At the r²SCAN level, Gd2Zr2O7 pyrochlore shows a mean atomic volume of 13.4 A^3/atom.
According to r²SCAN, In2RuO5 (space group Pnma, orthorhombic) has a mean atomic volume of 12.4 A^3/atom.
According to r²SCAN, Cr2Mn2Ir3Pt(111) surface (space group P-4m2, tetragonal) has a workfunction of 4.49 eV.
At the r²SCAN level, PdMoO4 (space group Pc) shows a density ρ of 6.59 g/cm3 and an atomization energy per atom of 4.96 eV/atom.